Within DFT (r2SCAN), ordered Si₀.₇₅Ge₀.₂₅ (P4̄m2) is found to have a volume of 21 A^3/atom.

Within SevenNet-0+D3(BJ) (machine-learned potential), LaYAlGaO₆ (R3) (-3% (0001) biaxial strain) is found to have an elastic strain energy of 24.55 meV/atom and a mean in-plane stress (negative in compression) of -12.06 GPa.

Within PBE0@PBE, ordered Sn₀.₅Ge₀.₅O₂ (Cmmm) is found to have a calculated minimum direct band gap of 3.507 eV.

Within PW91, sodium gold indium phosphide (Na₂AuInP₂) (P4̄m2) is found to have a volume of 22 A^3/atom.